CdZn₄Se₅ (cadmium zinc selenide) (space group I4̄m2, tetragonal) was studied in DD-RSH-CAM with spin-orbit coupling, where its theoretical minimum direct energy gap less the fundamental gap with the dielectric-dependent range-separated hybrid DD-RSH-CAM equals 0.00 eV. Zn₂SnSiP₄ (space group I4̄, tetragonal) was studied in DD-RSH-CAM with spin-orbit coupling, where its theoretical minimum direct energy gap less the fundamental gap with the dielectric-dependent range-separated hybrid DD-RSH-CAM equals 0.16 eV. Within DD-RSH-CAM with spin-orbit coupling, Ag₄CdGe₂S₇ (space group Cc, monoclinic) is found to have a theoretical minimum direct energy gap less the fundamental gap with the dielectric-dependent range-separated hybrid DD-RSH-CAM of 0.08 eV. Within DD-RSH-CAM with spin-orbit coupling, Ba₂La₂Se₅ (barium lanthanum selenide) (space group Cmce, orthorhombic) is found to have a theoretical minimum direct energy gap less the fundamental gap with the dielectric-dependent range-separated hybrid DD-RSH-CAM of 0.03 eV.